Computed values

At the DD-PBE0 on HSE06 geometries level, the Cu interstitial next to an In dopant on a Hf site (Cu_i–In_Hf) in baddeleyite-type HfO2 (charge +1, spin 1/2, about C1 symmetry, nucleus: O with 1 Cu at 1.90 Å, 2 Hf at 2.09 to 2.17 Å and 1 In at 2.25 Å, 1.9 Å from the atom with the most spin) shows a ¹⁷O isotropic hyperfine coupling constant of -33.3 MHz, an anisotropic ¹⁷O hyperfine coupling constant b (A∥ = a + 2b) of -16.9 MHz, a ¹⁷O quadrupole coupling constant of -3.27 MHz and an atomic spin population (Voronoi partitioning) of 0.093 electrons. According to HSE06, a vacancy on the O sublattice next to an Al dopant on an Y site (V_O–Al_Y) in cubic O3Y2 (charge +1, spin 1/2, on the Y site with 6 O at a mean 2.28 Å, about C1 symmetry, nucleus: O with 1 Al at 1.88 Å and 3 Y at 2.39 to 2.55 Å, 4.38 Å from the atom with the most spin) has a ¹⁷O isotropic hyperfine coupling constant of -12.4 MHz, an anisotropic ¹⁷O hyperfine coupling constant b (A∥ = a + 2b) of -1.73 MHz, a ¹⁷O quadrupole coupling constant of -2.73 MHz, a η_Q of 0.60, an atomic spin population (Voronoi partitioning) of 0.027 electrons and a s-orbital spin population in the atom's PAW sphere of 0.001 electrons. At the HSE06 level, a Ga dopant on an Al site next to a F dopant on an O site (Ga_Al–F_O) in corundum (Al2O3) (charge 0, spin 1/2, about C1 symmetry, nucleus: O with 3 Al at 1.81 to 1.93 Å and 1 Ga at 2.25 Å, 2.25 Å from the atom with the most spin) (remark: this charge is never the stable one) shows a ¹⁷O isotropic hyperfine coupling constant of -76.2 MHz, an anisotropic ¹⁷O hyperfine coupling constant b (A∥ = a + 2b) of -9.32 MHz, a ¹⁷O quadrupole coupling constant of 2.47 MHz, a η_Q of 0.71, an atomic spin population (Voronoi partitioning) of 0.065 electrons and a s-orbital spin population in the atom's PAW sphere of 0.008 electrons. At the r2SCAN on HSE06 geometries level, a Re dopant on a Mg site (Re_Mg) in magnesium oxide (MgO) (charge +3, spin 1, about D4h symmetry, nucleus: O with 6 Mg at 2.04 to 2.14 Å, 4.68 Å from the atom with the most spin, mean of 8 alike) (remark: in a test radical the isotropic part was over 25% off the all-electron value) shows a ¹⁷O isotropic hyperfine coupling constant of -0.33 MHz and an anisotropic ¹⁷O hyperfine coupling constant b (A∥ = a + 2b) of -0.21 MHz. At the PBEsol on HSE06 geometries level, Ge on Hf's site in HfSiO4 in I41/amd (charge +1, spin 1/2, about C1 symmetry, nucleus: O with 1 Si at 1.57 Å and 1 Hf at 2.08 Å, 2.56 Å from the atom with the most spin) shows a ¹⁷O isotropic hyperfine coupling constant of -8.75 MHz, an anisotropic ¹⁷O hyperfine coupling constant b (A∥ = a + 2b) of -18.1 MHz and an atomic spin population (Voronoi partitioning) of 0.115 electrons. According to r2SCAN on HSE06 geometries, Ga on Hf's site next to N on O's site in HfZrO4 in Pc (polar orthorhombic phase, Hf and Zr in alternate (001) planes, charge -1, spin 1/2, on the O site with 2 Hf and 1 Zr at a mean 2.11 Å, about C1 symmetry, nucleus: O with 2 Zr at 2.05 to 2.15 Å and 1 Hf at 2.13 Å, 2.86 Å from the atom with the most spin) (remark: this charge is never the stable one; in a test radical the isotropic part was over 25% off the all-electron value) has a ¹⁷O isotropic hyperfine coupling constant of -9.42 MHz and an anisotropic ¹⁷O hyperfine coupling constant b (A∥ = a + 2b) of -3.89 MHz. According to DD-PBE0 on HSE06 geometries, an Ir dopant on a Zr site (Ir_Zr) in monoclinic O2Zr (charge 0, spin 1/2, about C1 symmetry, nucleus: O with 1 Ir at 2.07 Å and 3 Zr at 2.19 to 2.32 Å, 2.07 Å from the atom with the most spin) has a ¹⁷O isotropic hyperfine coupling constant of -10.4 MHz, an anisotropic ¹⁷O hyperfine coupling constant b (A∥ = a + 2b) of -8.59 MHz, a ¹⁷O quadrupole coupling constant of -4.22 MHz and an atomic spin population (Voronoi partitioning) of 0.049 electrons. According to PBEsol on HSE06 geometries, a P dopant on a Si site next to a Hf dopant on a Si site (P_Si–Hf_Si) in low quartz (O2Si) (charge 0, spin 1/2, about C1 symmetry, nucleus: O with 1 P at 1.58 Å and 1 Hf at 1.98 Å, 1.58 Å from the atom with the most spin) (remark: this charge is never the stable one) has a ¹⁷O isotropic hyperfine coupling constant of -14.1 MHz, an anisotropic ¹⁷O hyperfine coupling constant b (A∥ = a + 2b) of -3.37 MHz, a ¹⁷O quadrupole coupling constant of -5.16 MHz and an atomic spin population (Voronoi partitioning) of 0.021 electrons. According to r2SCAN on HSE06 geometries, C on O's site next to C on O's site in beta-Ga2O3 in C2/m (charge +1, spin 1/2, on the O site with 3 Ga at a mean 1.91 Å and the O site with 3 Ga at a mean 1.91 Å, about Ci symmetry, nucleus: O with 3 Ga at 1.83 to 1.92 Å, 2.9 Å from the atom with the most spin, mean of 2 alike) (remark: in a test radical the isotropic part was over 25% off the all-electron value) has a ¹⁷O isotropic hyperfine coupling constant of -7.94 MHz and an anisotropic ¹⁷O hyperfine coupling constant b (A∥ = a + 2b) of -2.37 MHz. According to HSE06, an Au dopant on a Ti site (Au_Ti) in tetragonal O3SrTi (charge 0, spin 1/2, about C1 symmetry, nucleus: O with 1 Ti at 1.83 Å, 1 Au at 2.15 Å and 3 Sr at 2.56 to 2.80 Å, 2.15 Å from the atom with the most spin) (remark: this charge is never the stable one; some of the distortion may be the host's own) has a ¹⁷O isotropic hyperfine coupling constant of -115 MHz, an anisotropic ¹⁷O hyperfine coupling constant b (A∥ = a + 2b) of -27.6 MHz, a ¹⁷O quadrupole coupling constant of -4.20 MHz, a η_Q of 0.10, an atomic spin population (Voronoi partitioning) of 0.171 electrons and a s-orbital spin population in the atom's PAW sphere of 0.014 electrons. According to DD-PBE0 on HSE06 geometries, Ru on Ti's site in rutile TiO2 in P42/mnm (charge -1, spin 1/2, about D2h symmetry, nucleus: O with 2 Ti at 1.86 to 1.94 Å and 1 Ru at 2.05 Å, 2.05 Å from the atom with the most spin, mean of 4 alike) has a ¹⁷O isotropic hyperfine coupling constant of -0.48 MHz, an anisotropic ¹⁷O hyperfine coupling constant b (A∥ = a + 2b) of -2.89 MHz, a ¹⁷O quadrupole coupling constant of -3.48 MHz and an atomic spin population (Voronoi partitioning) of 0.015 electrons. At the PBEsol on HSE06 geometries level, the H interstitial next to a F dopant on an O site (H_i–F_O) in alpha-quartz GeO2 (charge +1, spin 1/2, about C1 symmetry, nucleus: O with 2 Ge at 1.76 Å, 1.76 Å from the atom with the most spin) (remark: this charge is never the stable one) shows a ¹⁷O isotropic hyperfine coupling constant of -53.5 MHz, an anisotropic ¹⁷O hyperfine coupling constant b (A∥ = a + 2b) of -18.7 MHz, a ¹⁷O quadrupole coupling constant of -6.36 MHz and an atomic spin population (Voronoi partitioning) of 0.113 electrons.